Simulation summary

r2SCAN meta-GGA run on Si-I, substitutional Hf atom (Hf_Si), charge 0 (remark: such values missed their lab check; one k-point can split like atoms by about 0.3 eV; the frozen core may make Si's shifts 10 to 20% too large) finished: initial-state Si 2p binding-energy shift from the perfect crystal (mean over 4 atoms 2.6 Å from the defect's centre) = -0.69 eV, initial-state Si 2p binding-energy shift from the perfect crystal (mean over 11 atoms 3.9 Å from the defect's centre) = 0.05 eV